Computed values

| crystal | case | method | remark | result |
|---|---|---|---|---|
| α-cristobalite SiO2(101) with 4.9 single silanols per nm² | reaction O-SiMe2(NMe2)* + N2O → O-SiMe(NMe2)(OMe)* + N2 (oxidant's insertion; following O-H* + SiMe2(NMe2)2 → O-SiMe2(NMe2)* + HNMe2; the grafted Si is bonded to one O of the surface), 1.63 nm² cell | transition-state theory on rev-vdW-DF2//r²SCAN+rVV10 | not checked against measurements | log rate (base 10, s⁻¹ per free site) with the gas at 1 Torr as the initial state, at 100 °C -27.8; log rate (base 10, s⁻¹ per free site) with the gas at 1 Torr as the initial state, at 200 °C -21.3; log rate (base 10, s⁻¹ per free site) with the gas at 1 Torr as the initial state, at 300 °C -17.1; log rate (base 10, s⁻¹ per free site) with the gas at 1 Torr as the initial state, at 400 °C -14.1; log10(k/s⁻¹) from the adsorbed state at 100 °C -20.9; log10(k/s⁻¹) from the adsorbed state at 200 °C -13.9 |
| Si(001)-(2×1):H at an in-plane strain of −3.0% | reaction SiH4(g) + H* → SiH3* + H2(g) (exchange with a surface group; the molecule's Si atom gives one of its own H atoms to the leaving group, and takes the surface's) at a surface Si atom, 2.22 nm² simulation cell | transition-state theory on HSE06-D3(BJ)//r²SCAN+rVV10 | not checked against measurements | log rate (base 10, s⁻¹ per free site) with the gas at 1 Torr as the initial state, at 400 °C -10.8; log rate (base 10, s⁻¹ per free site) with the gas at 1 Torr as the initial state, at 600 °C -6.9; log rate (base 10, s⁻¹ per free site) with the gas at 1 Torr as the initial state, at 800 °C -4.5; log rate (base 10, s⁻¹ per free site) with the gas at 1 Torr as the initial state, at 1000 °C -2.7; log10(k/s⁻¹) from the adsorbed state at 400 °C -3.6 |
| clean Si(001)-(2×1) surface | reaction SiH4(g) → SiH3* + H* (dissociative adsorption; SiH3 goes to the Ge atom and H to the Si atom) at neighbouring atoms of two dimers in one row (bare Si and bare Ge), 2.36 nm² simulation cell | transition-state theory on HSE06-D3(BJ)//r²SCAN+rVV10 | r2SCAN+rVV10 missed its lab check on barriers; a state with two lone dangling bonds may have a lower, spin-polarized form | log rate (base 10, s⁻¹ per free site) with the gas at 1 Torr as the initial state, at 400 °C 2.0; log rate (base 10, s⁻¹ per free site) with the gas at 1 Torr as the initial state, at 600 °C 2.3; log rate (base 10, s⁻¹ per free site) with the gas at 1 Torr as the initial state, at 800 °C 2.5; log rate (base 10, s⁻¹ per free site) with the gas at 1 Torr as the initial state, at 1000 °C 2.7; log10(k/s⁻¹) from the adsorbed state at 400 °C 7.9; log10(k/s⁻¹) from the adsorbed state at 600 °C 8.9 |
| (111) surface of germanium with every outermost atom terminated by a single fluorine atom | etch step (*Ge)2GeF2 + HF(g) → (*Ge)GeF3 + *GeH (HF breaking the Ge-Ge back bond; once the site has reacted with 1 F2), lateral cell size: 1.25 nm² | transition-state theory on RPBE//r²SCAN+rVV10 | r2SCAN+rVV10 missed its lab check on barriers; an adsorbed atom starts beneath the surface; other bonds change too | log10 of the rate of passage through the TS in s⁻¹ per free site from the gas-phase reactant at 1 Torr and 25 °C -13.8; log10 of the rate of passage through the TS in s⁻¹ per free site from the gas-phase reactant at 1 Torr and 250 °C -6.2; log10 of the rate of passage through the TS in s⁻¹ per free site from the gas-phase reactant at 1 Torr and 600 °C -2.1 |
| amorphous Si3N4 with 4.3 F and 4.3 NH per nm² | etch step (*N)2SiF2 + CHF3(g) → (*N)SiF3 + *N(CHF2) (CHF3 breaking the Si-N back bond; once the site has reacted with 1 HF), at the Si that starts bonded to F at 1.58, F at 1.58, N at 1.72 and N at 1.74 Å, whose 1.72 Å bond breaks, 1.16 nm² cell | transition-state theory on RPBE//r²SCAN+rVV10 | r2SCAN+rVV10 missed its lab check on barriers; its edge-sharing tetrahedra may be unusually reactive; one patch of a glass that a learned potential made; one site of one small amorphous model; the surface is metastable, as it has a lower form | log10 of the rate of passage through the TS in s⁻¹ per free site from the gas-phase reactant at 1 Torr and 25 °C -51.9; log10 of the rate of passage through the TS in s⁻¹ per free site from the gas-phase reactant at 1 Torr and 250 °C -28.8; log10 of the rate of passage through the TS in s⁻¹ per free site from the gas-phase reactant at 1 Torr and 600 °C -16.2 |
| clean (001) surface of GaAs in the β2(2×4) structure | reaction GaCl3(g) → GaCl2* + Cl* (dissociative adsorption) at the two atoms of one dimer (bare As and bare As), first-layer dimer, supercell area 2.55 nm² | transition-state theory on rev-vdW-DF2//r²SCAN+rVV10 | r2SCAN+rVV10 missed its lab check on barriers | log rate (base 10, s⁻¹ per free site) with the gas at 1 Torr as the initial state, at 400 °C -3.6; log rate (base 10, s⁻¹ per free site) with the gas at 1 Torr as the initial state, at 550 °C -2.5; log rate (base 10, s⁻¹ per free site) with the gas at 1 Torr as the initial state, at 700 °C -1.7; log10(k/s⁻¹) from the adsorbed state at 400 °C -2.1; log10(k/s⁻¹) from the adsorbed state at 550 °C 0.8; log10(k/s⁻¹) from the adsorbed state at 700 °C 2.8 |
| non-crystalline HfO2 with 6.7 F atoms per square nanometre | etch step *HfF5 + HCl(g) → *HfF5-Cl + H (on 1 O) (HCl splitting its H-Cl bond), at a site where one Hf atom starts bonded to F at 1.89, F at 2.06, F at 2.09, F at 2.15, F at 2.16, O at 1.96 Å, 1.19 nm² cell | transition-state theory on HSE06-D3(BJ)//r²SCAN+rVV10 | not checked against measurements; one patch of a glass that a learned potential made; one site of one small amorphous model; the surface is metastable, as it has a lower form | lg(r/s⁻¹) per free surface site at 25 °C, starting from the gas at a pressure of 1 Torr 2.7; lg(r/s⁻¹) per free surface site at 250 °C, starting from the gas at a pressure of 1 Torr 2.5; lg(r/s⁻¹) per free surface site at 600 °C, starting from the gas at a pressure of 1 Torr 2.5; log10(k/s⁻¹) from the adsorbed state at 25 °C 5.5; log10(k/s⁻¹) from the adsorbed state at 250 °C 8.1; log10(k/s⁻¹) from the adsorbed state at 600 °C 9.4 |